First-principles data

Crystal  Space group  Method  Formation energy from the elements [eV atom⁻¹]  measured
I1 S1 Sm1  R-3m, #166  r²SCAN+rVV10  -2.09  -
Al1 Li2 Zn1  Fm-3m, #225  r²SCAN  -0.10  -
B2 Ta1 W1  Amm2, #38  r²SCAN  -0.64  -
beta-BaZr(PO4)2  -  r²SCAN+rVV10  -3.11  -
Hg1 S2 Sr1  Pnnm, #58  r²SCAN  -1.37  -
C1 O3 Sr1  R3m, #160  r²SCAN  -2.43  C1 O3 Sr1 (Pnma): formation enthalpy = -1220.1 kJ/mol (298 K)
Ba2 Ni1 Se1  Cmcm, #63  r²SCAN  -1.10  -
F10 O9 Zr7  Pbam, #55  r²SCAN+rVV10  -3.81  -
Li1 N2 Ta1  I4_1/amd, #141  r²SCAN  -1.28  -
As2 Ba1 Hf1 O6  P-3m1, #164  PBEsol  -2.24  -
B4 Ir2 Nd1 Ru2  P-4, #81  r²SCAN+rVV10  -0.60  -
Co1 Li2 O3  Immm, #71  r²SCAN+U  -1.60  -